First-principles data

a regular In-O bond near the interface of Al2O3 on In-terminated InP(001) (0.5 Å into the amorphous Al2O3 from interface 1, the upper cation-terminated (001) face of InP against Al2O3, total charge 0, reaction: In-O + H2 → In-H + H-O) was studied in r2SCAN+rVV10 (remark: one path at one site in one model; the bonds that change differ from those named; may include a change elsewhere in the stack; not checked against measurements), where its energy of the initial state relative to the neutral site alone and H2 in the gas equals 0.46 eV and its energy of the transition state relative to the neutral site alone and H2 in the gas equals 0.74 eV.

Within DFT (r2SCAN), a normal Al–O bond near the Al2SiO5/GaN interface on the (0001) face (1.1 Å into the amorphous Al2SiO5 from interface 2, the N face, (000-1), of GaN against Al2SiO5, total charge 0, reaction: Al-O + H2 → Al-H + H-O) (remark: one path at one site in one model; the bonds that change differ from those named; not checked against measurements) is found to have an energy of the initial state relative to the neutral site alone and H2 in the gas of 1.50 eV and an energy of the transition state relative to the neutral site alone and H2 in the gas of 2.80 eV.